| crystal | space group | method | lowest zone-centre optic mode frequency (negative when imaginary) [cm⁻¹] |
|---|---|---|---|
| MoSnS3Se | No. 156 | rVV10 | 26.32 |
| γ-TiAl | No. 123 | PET-OMAD-S (machine-learned potential) | 267.5 |